Task: estimate the rev-vdW-DF2 result for the reaction Ir(EtCp)(cod)* → Ir(cyclo[C(CHCH3)CHCHCHCH])(cod)* + H* on Ir(211) precovered with 7.7 CO per nm² (1.82 nm² cell, cod: 1,5-cyclooctadiene) (remark: this method missed its lab check on clean surfaces' barriers; any barrier to entering the layer is left out).
Answer: transition-state level on the energy profile, with the gas-phase reactant as zero -1.27 eV

Task: estimate the r2SCAN ΔSCF on r2SCAN+rVV10 geometries result for a surface Sn atom (bonded to 5 O, and to O of the adsorbate; 1.5 Å below the adsorbate-free surface's top heavy atom; one of 2 alike) beside reacted acetic acid (split into C2H3O2 (on Sn) and H (on O)) on bare rutile SnO2(110) (coverage 0.78 per nm²) (remark: its lab check passed, but had no case like this; its calibration, in a metal, may not carry over; other products may be lower).
Answer: Sn 3d5/2 core-level binding energy (CLBE, from the surface's pre-adsorption vacuum level, aligned to one measured peak) 493.30 eV

Task: estimate the HISS result for Sn on Ga's site near the interface of amorphous HfO2 on amorphous InGaZnO4 (1.2 Å into the amorphous InGaZnO4 from interface 1) (remark: one site in one model; shallow levels aren't counted; includes a wider rearrangement of the stack).
Answer: only stable charge state within the gap of amorphous InGaZnO₄ 1 e

Q: What does DD-r2SCAN give for the point defect Si_Hf in hafnon (hafnium orthosilicate) (net magnetization 0 μB (q = 0), 1 μB (q = -1)) (remark: from an extrapolated curve; such barriers missed their lab check, and real ones can be far lower)?
A: The ΔE_b for electron capture, q = 0 (classical, from potential energy curves along the configuration coordinate) is 0.08 eV.